First-principles data

Hf3Rh4Ag (R-3m) by DFT-r2SCAN → plasma frequency ωp 3.99 eV, vF,rms 3.85 ×10⁵ m/s, resistivity–mean free path product (ρλ) 13.4 ×10⁻¹⁶ Ω m², min. plasma freq. 3.63 eV, maximum plasma frequency 4.16 eV, figure of merit ρλ along the optimal transport axis 12.6 ×10⁻¹⁶ Ω m²
orthorhombic antimony phosphate (SbPO4) (#63) by DFT-r2SCAN → calculated lowest direct bandgap including spin-orbit interaction 4.27 eV
tetragonal Rh2FeAl (#123) by DFT-r2SCAN → local magnetic moment on Rh 0.59 μB, local magnetic moment on Fe 3.43 μB
orthorhombic LiSbOS (#29) by r2SCAN+rVV10 shifted to the HSE06 gap → calculated absorption threshold measured from the band-gap energy 0.45 eV, E_onset (direct absorption, α = 10/μm) 2.70 eV, α_dir(589 nm) 0.00 per μm, ideal solar conversion efficiency of a 0.5 micron thick PV cell without phonon-assisted absorption 14.6 %
SrLa2PtO5 (P4/mbm) by DFT-r2SCAN → electron eff. mass (ab plane) 0.76 m_0, electron m* (∥ c) 1.4 m_0
triclinic C24H20O10S2 (#2) by r2SCAN+rVV10 shifted to the HSE06 gap → E_onset (direct absorption, α = 1/μm) 3.37 eV, calculated absorption threshold measured from the band-gap energy 0.15 eV, E_onset (direct absorption, α = 10/μm) 3.56 eV, α_dir(589 nm) 0.00 per μm, ideal solar conversion efficiency of a 0.5 micron thick PV cell without phonon-assisted absorption 1.9 %
tetragonal Sc6Zr2Ti (#136) by DFT-r2SCAN → average Bader charge of Sc 0.86 e, average Bader charge of Zr -2.21 e, average Bader charge of Ti -0.71 e
orthorhombic La2MgFe2 (#65) by DFT-r2SCAN → plasma frequency ωp 3.31 eV, vF,rms 4.19 ×10⁵ m/s, resistivity–mean free path product (ρλ) 20.2 ×10⁻¹⁶ Ω m², min. plasma freq. 2.73 eV, maximum plasma frequency 3.80 eV, figure of merit ρλ along the optimal transport axis 15.9 ×10⁻¹⁶ Ω m²